Simulation summary

[PET-MAD-S 1.6 (machine-learned potential)] KTlHfF6 [P312]: Voigt–Reuss–Hill shear modulus = 8.80 GPa, E_VRH = 23.42 GPa, elastic modulus C11 = 50.21 GPa, elastic modulus C12 = 32.40 GPa, elastic modulus C13 = 13.93 GPa, elastic modulus C33 = 20.44 GPa
[r2SCAN] Ti3Cr2Si2C7 [R3m, #160]: electronic density of states near the Fermi level (within about 0.4 eV) = 0.176 states/eV per atom, spin polarization near the Fermi level = 29.98 %, highest spin magnetic moment among all atomic sites = 1.956 μ_B